According to r2SCAN, Ni5Zr (space group #65) has an electronic density of states near the Fermi level (within about 0.2 eV) of 0.987 states/eV per atom.